First-principles data

1. wurtzite AlN (space group P63mc), B on Al's site next to Y on Al's site, charge -1, spin 1/2, about Cs symmetry: PBEsol on HSE06 geometries net unpaired spin on all aluminum atoms combined 0.30 electrons, net unpaired spin on all boron atoms combined 0.37 electrons, net unpaired spin on all nitrogen atoms combined 0.30 electrons, net unpaired spin on all yttrium atoms combined 0.03 electrons
2. amorphous In-Ga-Zn-O (In:Ga:Zn = 3:2:1), O atom (bonded to 3 In at 2.05 to 2.12 Å), pristine, quenched model 4: r2SCAN with semicore states (remark: such values missed their lab check; a learned potential made the glass) nuclear quadrupole coupling constant C_Q of ¹⁷O 5.37 MHz